Computed values

gaseous Hf(OB(OSiH3)2)Cl3 | ωB97X-D3(BJ) | dipole moment: 2.57 D
an isolated pair of neutral C and Ru atoms, lowest electronic state found, positive if the Ru end is positive | scalar-relativistic r²SCAN | dipole moment (0.45 Å apart): -1.84 D | dipole moment (0.5 Å apart): -2.52 D | dipole moment (0.6 Å apart): -3.01 D | dipole moment (0.7 Å apart): -2.89 D | dipole moment (0.8 Å apart): 1.32 D | dipole moment (0.9 Å apart): 1.93 D
an isolated pair of neutral Ag and Ir atoms, lowest electronic state found, positive if the Ir end is positive | scalar-relativistic r²SCAN | dipole moment (0.4 Å apart): -0.12 D | dipole moment (0.45 Å apart): 0.39 D | dipole moment (0.5 Å apart): 0.53 D | dipole moment (0.6 Å apart): 0.74 D | dipole moment (0.7 Å apart): 0.85 D | dipole moment (0.8 Å apart): 0.71 D
gaseous MoF5I | ωB97X-D3(BJ) | dipole moment: 2.14 D
neutral Ca atom interacting with a neutral Y atom in vacuum, lowest state found, a positive value means Y is the positive end of the dipole | scalar-relativistic r²SCAN | dipole moment (0.25 Å apart): 2.71 D | dipole moment (0.3 Å apart): 2.11 D | dipole moment (0.35 Å apart): 1.95 D | dipole moment (0.4 Å apart): 1.74 D | dipole moment (0.45 Å apart): 1.56 D | dipole moment (0.5 Å apart): 1.50 D
gaseous Ge(tBu)Cl3 | PBE0-D3(BJ) | dipole moment: 3.42 D | HOMO energy: -8.45 eV | theoretical HOMO-LUMO gap: 7.13 eV | zero-point energy: 330.8 kJ/mol | standard entropy at 298 K: 439 J/(mol K) | harmonic wavenumber of the strongest infrared band: 428 cm-1
gaseous ZnF(NH2), name: amidofluorozinc | ωB97M-V without VV10//ωB97X-D3(BJ) | dipole moment: 2.60 D
gaseous SiI(CH3)3 | PBE0-D3(BJ) | dipole moment: 2.59 D | HOMO energy: -7.28 eV | theoretical HOMO-LUMO gap: 6.92 eV | zero-point energy: 293.5 kJ/mol | standard entropy at 298 K: 381 J/(mol K)
gaseous Cu(C8H5F3NO)2 (C8H5F3NO has SMILES [O-]C(=Cc1ccccn1)C(F)(F)F), from the crystal with space group P-1, 2 formula units per primitive cell | rev-vdW-DF2 | dipole moment: 4.04 D | lowest harmonic wavenumber: 15 cm-1 | mean Cu-O bond length: 1.915 Å | mean Cu-N bond length: 1.998 Å
neutral Li atom interacting with a neutral Tl atom in vacuum, lowest state found, a positive value means Tl is the positive end of the dipole | scalar-relativistic r²SCAN | dipole moment (0.125 Å apart): -0.27 D | dipole moment (0.15 Å apart): -0.29 D | dipole moment (0.2 Å apart): -0.40 D | dipole moment (0.25 Å apart): -0.61 D | dipole moment (0.3 Å apart): -0.82 D | dipole moment (0.35 Å apart): -0.90 D
gaseous AsMe2(NHMe), name: dimethyl(methylamino)arsine | ωB97M-V without VV10//ωB97X-D3(BJ) | dipole moment: 1.11 D
gaseous RuOBr4, name: tetrabromooxoruthenium | ωB97M-V without VV10//ωB97X-D3(BJ) | dipole moment: 0.55 D